β-Si3N4(0001) with 6.0 Si-H and 6.0 NH per nm², butanethiol adsorbed, 1.50 nm² cell / optB88-vdW//r²SCAN+rVV10 (remark: not checked against measurements) / molecular adsorption energy (negative if bound): -0.68 eV
a-SiO2 with 4.1 F/nm², (cyclopentadienyl)tris(dimethylamido)hafnium adsorbed, 1.45 nm² of surface per supercell / ωB97M-V//r²SCAN+rVV10 (remark: not checked against measurements; one patch of a glass that a learned potential made; the slab has a lower form) / molecular adsorption energy (negative if bound): -1.03 eV
clean TiN(100) surface, HfCl4 adsorbed on a full inhibitor layer of ethanol (bound by EtOH → C2H5O* + ½ H2; 6.7 per nm²), less one molecule per cell,, 1.78 nm² of surface per supercell / r²SCAN+rVV10 (remark: not checked against measurements; it binds more strongly between the inhibitors) / molecular adsorption energy (negative if bound): -0.54 eV
clean Ru(0001), bis(ethylcyclopentadienyl)ruthenium adsorbed on a full inhibitor layer of benzenethiol (bound by PhSH → C6H5* + S* + ½ H2; 1.9 per nm²), 1.57 nm² of surface per supercell / optB88-vdW//r²SCAN+rVV10 (remark: not checked against measurements) / molecular adsorption energy (negative if bound): -1.01 eV
hydroxylated m-ZrO2(-111), bridging OH coverage 4.5 nm⁻², bis(ethylcyclopentadienyl)ruthenium adsorbed on a full inhibitor layer of 3-hexyne (bound by hexyne + H* → C6H11*; 3.0 per nm²), less one molecule per cell,, 1.33 nm² of surface per supercell / optB88-vdW//r²SCAN+rVV10 (remark: not checked against measurements; the reference layer relaxed to a lower form) / molecular adsorption energy (negative if bound): -0.97 eV
clean Cu(111), tricarbonyl(trimethylenemethane)ruthenium adsorbed on a full inhibitor layer of butylamine (bound by BuNH2 → C4H10N* + ½ H2; 6.1 per nm²), 1.48 nm² of surface per supercell / r²SCAN+rVV10 (remark: not checked against measurements) / molecular adsorption energy (negative if bound): -0.32 eV
clean Mo(110), (diethylamino)trimethylsilane adsorbed, 1.12 nm² of surface per supercell / r²SCAN+rVV10 / molecular adsorption energy (negative if bound): -1.18 eV
amorphous WO3 with 4.1 OH per nm² (a model of tungsten's native oxide), MoO2Cl2 adsorbed on a full inhibitor layer of butanethiol (bound by BuSH + OH* → C4H9S* + H2O; 4.1 per nm²), 1.46 nm² cell / r²SCAN+rVV10 (remark: not checked against measurements; one patch of a glass that a learned potential made) / molecular adsorption energy (negative if bound): -0.80 eV
bare W(110), bis(cyclopentadienyl)dihydridomolybdenum adsorbed on a full inhibitor layer of aniline (bound by aniline → C6H6N* + ½ H2; 2.0 per nm²), less one molecule per cell,, 1.48 nm² cell / rev-vdW-DF2//r²SCAN+rVV10 (remark: not checked against measurements) / molecular adsorption energy (negative if bound): -4.15 eV
amorphous HfO2 with 6.7 OH/nm², (cyclopentadienyl)tris(dimethylamido)hafnium adsorbed, 1.19 nm² of surface per supercell / ωB97M-V//r²SCAN+rVV10 (remark: not checked against measurements; includes a rearrangement of the surface; one patch of a glass that a learned potential made) / molecular adsorption energy (negative if bound): -1.88 eV
clean Pt(111), MoCl5 adsorbed on a full inhibitor layer of aniline (bound by aniline → aniline*; 1.8 per nm²), less one molecule per cell,, 1.67 nm² of surface per supercell / optB88-vdW//r²SCAN+rVV10 (remark: not checked against measurements) / molecular adsorption energy (negative if bound): -3.03 eV
amorphous TiO2 with 4.1 OH/nm², tricarbonyl(trimethylenemethane)ruthenium adsorbed on a full inhibitor layer of acetylacetone (enol) (bound by Hacac + OH* → C5H7O2* + H2O; 2.0 per nm²), 1.46 nm² of surface per supercell / optB88-vdW//r²SCAN+rVV10 (remark: not checked against measurements; one patch of a glass that a learned potential made) / molecular adsorption energy (negative if bound): -1.04 eV
wurtzite-type CoO(0001) surface with a bridging OH coverage of 5.7 nm⁻² (model of the native oxide of Co), tricarbonyl(trimethylenemethane)ruthenium adsorbed on a full inhibitor layer of acetylacetone (enol) (bound by Hacac + OH* → C5H7O2* + H2O; 2.8 per nm²), 1.40 nm² of surface per supercell / optB88-vdW//r²SCAN+rVV10 (remark: not checked against measurements; this method nearly closes the oxide's gap) / molecular adsorption energy (negative if bound): -0.75 eV
Si(100)-(2×1), with one H on each dimer atom, SnCl4 adsorbed, 1.18 nm² cell / ωB97M-V//r²SCAN+rVV10 (remark: not checked against measurements) / molecular adsorption energy (negative if bound): -0.51 eV
Si0.5Ge0.5(100), with OH on each dimer's Si and H on its Ge, on alternate sides of the row, (dimethylamino)trimethylsilane adsorbed, 1.22 nm² cell / rev-vdW-DF2//r²SCAN+rVV10 (remark: not checked against measurements; one random arrangement of the alloy) / molecular adsorption energy (negative if bound): -0.83 eV
bare Ir(111), (dimethylamino)trimethylsilane adsorbed, 1.02 nm² cell / RPBE//r²SCAN+rVV10 (remark: not checked against measurements) / molecular adsorption energy (negative if bound): 0.67 eV
a-Al2O3 with 7.2 F/nm², MoOCl4 adsorbed, 1.11 nm² of surface per supercell / r²SCAN+rVV10 (remark: not checked against measurements; includes a rearrangement of the surface; one patch of a glass that a learned potential made; the slab has a lower form) / molecular adsorption energy (negative if bound): -1.26 eV